compound & case & functional & remark & result \\
\hline
Si-Si bond of SiH2-Si on an edge of an H-terminated ten-atom silicon cluster (a (100) surface model), oxidized by H2O2 in the presence of F⁻ in water & 3 further explicit waters, etchant at 1 mol/L, its parts already together, multistep oxidation & ωB97M-V/C-PCM//B3LYP-D4 & this method missed its lab check & ΔG‡ at 25 °C (maximum rise in G from the reactants or any prior minimum) 93.4 kJ mol⁻¹; base-10 logarithm of the per-bond Eyring rate in s⁻¹ at 25 °C and a pre-associated etchant concentration of 1 mol L⁻¹ -3.6 \\
aqueous cleavage of the Si-H bond of SiH(NH2)2-H (a cluster model of hydrogen-rich nitride or polysilazane) by water & 3 further explicit waters, in pure water, associative path & PBE0-D3(BJ)/SMD//B3LYP-D4 & this method missed its lab check; another path, with a much lower barrier, may be taken instead & ΔG‡ at 25 °C (maximum rise in G from the reactants or any prior minimum) 70.5 kJ mol⁻¹; decadic logarithm of the Eyring–Polanyi rate per bond in s⁻¹ at 25 °C in neat water 0.4 \\